Computed values

[scalar-relativistic PBE0] isolated neutral Li–Sb atom pair, lowest electronic state found, relative to the separate atoms (remark: not checked against measurements): interatomic potential at 0.1 Å = 10193.8 eV, interatomic potential at 0.125 Å = 7035.1 eV, interatomic potential at 0.15 Å = 5132.3 eV, interatomic potential at 0.2 Å = 3057.7 eV, interatomic potential at 0.25 Å = 1958.9 eV, interatomic potential at 0.3 Å = 1299.9 eV